Computed values

Se1 Te1 (space group P1) by r2SCAN with independent particles and HSE06's gap, where absorption reaches 1 per μm => photon energy at which the absorption coefficient reaches 1 μm⁻¹ 0.79 eV
Nb1 O6 Sr2 Tm1 (space group Imm2), gap: HSE06, wavelength: 193, thickness: 500 by r2SCAN with independent particles and HSE06's gap, where absorption reaches 1 per μm (remark: 0.36 eV above the gap) => photon energy at which the absorption coefficient reaches 1 μm⁻¹ 4.90 eV
Dy2SiO5 (space group C2/c), gap: HSE06, wavelength: 589, thickness: 500 by r2SCAN with independent particles and HSE06's gap, where absorption reaches 1 per μm => photon energy at which the absorption coefficient reaches 1 μm⁻¹ 6.56 eV
Fe9 O10 (space group P-1), gap: HSE06, wavelength: 496, thickness: 200 by r2SCAN+U with independent particles and HSE06's gap, where absorption reaches 1 per μm (remark: by direct transitions alone, 0.11 eV above the indirect gap) => photon energy at which the absorption coefficient reaches 1 μm⁻¹ 1.80 eV
Bi1 O19 Ta7 (space group P-6c2) by r2SCAN with independent particles and HSE06's gap, where absorption reaches 1 per μm (remark: by direct transitions alone, 0.08 eV above the indirect gap) => photon energy at which the absorption coefficient reaches 1 μm⁻¹ 4.54 eV
Cd1 O4 Sr3 (space group Pm-3m), gap: own, wavelength: 589, thickness: 500 by r2SCAN with independent particles and r2SCANh's gap, where absorption reaches 1 per μm (remark: by direct transitions alone, 0.46 eV above the indirect gap) => photon energy at which the absorption coefficient reaches 1 μm⁻¹ 2.30 eV
K1 O5 Sr2 Ta1 (space group I4/mcm) by an independent-particle absorption spectrum (r2SCAN, shifted to HSE06's gap) => photon energy at which the absorption coefficient reaches 1 μm⁻¹ 3.76 eV, Δn(ω→0) in the IPA 0.040, difference in optical absorption threshold between polarizations 0.03 eV, index of refraction n(λ → ∞) at the independent-particle level 1.83, ion-clamped dielectric constant within the independent-particle approximation (IPA) 3.37, abs. coeff. (589 nm) 0.00 per μm
O8 Sr2 Ti3 (space group C2/m), gap: HSE06, wavelength: 589, thickness: 500 by r2SCAN with independent particles and HSE06's gap, where absorption reaches 1 per μm (remark: by direct transitions alone, 0.22 eV above the indirect gap) => photon energy at which the absorption coefficient reaches 1 μm⁻¹ 4.77 eV
In2 Te5 (space group C2/m), gap: own, wavelength: 589, thickness: 500 by r2SCAN+rVV10 with independent particles and r2SCAN+rVV10's gap, where absorption reaches 1 per μm (remark: by direct transitions alone, 0.51 eV above the indirect gap) => photon energy at which the absorption coefficient reaches 1 μm⁻¹ 1.33 eV
kesterite Cu2ZnGeS4, gap: G0W0, wavelength: 248, thickness: 500 by r2SCAN+rVV10 with independent particles and G0W0's gap, where absorption reaches 1 per μm => photon energy at which the absorption coefficient reaches 1 μm⁻¹ 1.57 eV
orthorhombic ZnSiN2 by r2SCAN with independent particles and HSE06's gap, where absorption reaches 1 per μm (remark: by direct transitions alone, 0.42 eV above the indirect gap) => photon energy at which the absorption coefficient reaches 1 μm⁻¹ 5.24 eV
Ga8 O14 Si1 (space group Pmc21) by r2SCAN with independent particles and HSE06's gap, where absorption reaches 1 per μm (remark: 0.45 eV above the gap) => photon energy at which the absorption coefficient reaches 1 μm⁻¹ 4.51 eV
O7 Ta2 Th1 (space group C2/m), gap: G0W0, wavelength: 589, thickness: 500 by r2SCAN with independent particles and G0W0's gap, where absorption reaches 1 per μm (remark: 0.66 eV above the gap) => photon energy at which the absorption coefficient reaches 1 μm⁻¹ 5.27 eV
orthorhombic Ca2Ge, gap: own, wavelength: 589, thickness: 500 by r2SCAN with independent particles and r2SCAN+rVV10's gap, where absorption reaches 1 per μm (remark: 0.46 eV above the gap) => photon energy at which the absorption coefficient reaches 1 μm⁻¹ 1.02 eV
spinel ZnIn2O4, gap: HSE06, wavelength: 532, thickness: 500 by r2SCAN with independent particles and HSE06's gap, where absorption reaches 1 per μm (remark: 0.47 eV above the gap) => photon energy at which the absorption coefficient reaches 1 μm⁻¹ 3.42 eV
Mg3Cr2O7 (space group Cmc21) by r2SCAN+U with independent particles and r2SCAN+U's gap, where absorption reaches 1 per μm => photon energy at which the absorption coefficient reaches 1 μm⁻¹ 0.94 eV
K2 Se4 Zn3 (space group Ibam) by r2SCAN with independent particles and HSE06's gap, where absorption reaches 1 per μm (remark: by direct transitions alone, 0.11 eV above the indirect gap) => photon energy at which the absorption coefficient reaches 1 μm⁻¹ 3.04 eV
Hg2SiO4 (space group Pnma), gap: HSE06, wavelength: 589, thickness: 500 by r2SCAN with independent particles and HSE06's gap, where absorption reaches 1 per μm (remark: 0.66 eV above the gap) => photon energy at which the absorption coefficient reaches 1 μm⁻¹ 2.57 eV
alpha-MnMoO4 (space group C2/m), gap: own, wavelength: 589, thickness: 100 by r2SCAN+U with independent particles and r2SCAN+U's gap, where absorption reaches 1 per μm => photon energy at which the absorption coefficient reaches 1 μm⁻¹ 2.80 eV
Bi1 Ge1 Te3 (space group P-31m), gap: own, wavelength: 589, thickness: 500 by r2SCAN+rVV10 with independent particles and r2SCAN+rVV10's gap, where absorption reaches 1 per μm (remark: 0.46 eV above the gap) => photon energy at which the absorption coefficient reaches 1 μm⁻¹ 0.95 eV
Na2 O7 Ti3 (space group P21/m), gap: own, wavelength: 546, thickness: 500 by r2SCAN with independent particles and r2SCANh's gap, where absorption reaches 1 per μm => photon energy at which the absorption coefficient reaches 1 μm⁻¹ 4.54 eV
Sr2MgGe2O7 melilite by r2SCAN with independent particles and HSE06's gap, where absorption reaches 1 per μm (remark: by direct transitions alone, 0.11 eV above the indirect gap) => photon energy at which the absorption coefficient reaches 1 μm⁻¹ 5.61 eV
α-MnMoO4-type CrVO4 (space group C2/m), gap: own, wavelength: 400, thickness: 500 by r2SCAN+U with independent particles and r2SCAN+U's gap, where absorption reaches 1 per μm (remark: by direct transitions alone, 0.06 eV above the indirect gap) => photon energy at which the absorption coefficient reaches 1 μm⁻¹ 2.46 eV
La3VO6 (space group Cmc21) by r2SCAN+U with independent particles and r2SCAN+U's gap, where absorption reaches 1 per μm => photon energy at which the absorption coefficient reaches 1 μm⁻¹ 1.65 eV